First-principles data

DFT-r2SCAN gives an OsMn(101) slab (space group Pmma) a work function of 4.22 eV. DFT-r2SCAN gives a Pt$_{4}$CaGe$_{2}$(201) slab (space group P4$_{2}$/mnm) a work function of 4.35 eV. DFT-r2SCAN predicts that an orthorhombic Pt$_{3}$Si(031) slab has a work function of 5.31 eV. DFT-r2SCAN predicts that a BiZr$_{8}$(041) slab (space group Cmcm) has a work function of 3.44 eV. DFT-r2SCAN predicts that a B2 GaRu(110) slab (space group Pm$\bar{3}$m) has a work function of 4.73 eV. DFT-r2SCAN predicts that a RhCrTi$_{2}$(111) slab (space group P4/mmm) has a work function of 3.99 eV. DFT-PBEsol gives an Al$_{3}$NiZr$_{2}$(11$\bar{2}$0) slab (space group R$\bar{3}$m) (spin-unpolarized) a work function of 4.19 eV. DFT-r2SCAN gives a Zn$_{4}$NiZr(101) slab (space group Pmma) (spin-unpolarized) a work function of 3.77 eV. DFT-r2SCAN gives the (113) surface of TbPtIn5 (space group P4/mmm) a work function of 4.00 eV. DFT-r2SCAN predicts that the (001) surface of Ti2NbAl (space group Cmcm) has a work function of 4.43 eV. DFT-r2SCAN predicts that an AlCeSi$_{2}$(10$\bar{1}$1) slab (space group P$\bar{3}$m1) has a work function of 3.72 eV. r2SCAN+rVV10 predicts that the (10-17) surface of Ho2CTe (space group R-3m) has a work function of 4.29 eV.